Computed values

## V_O carrying 2 extra H atoms near the SiO$_{2}$ interface with the polar faces of GaN, 1.4 Å into amorphous SiO$_{2}$ from interface 2 (N face, (000$\bar{1}$), of GaN)
TASK results
remark: one site in one model; a metastable level in HSE06; includes a wider rearrangement of the stack; the same calculation in HSE06 missed its lab check
(+2/+1) charge transition level above the VBM of GaN: 2.44 eV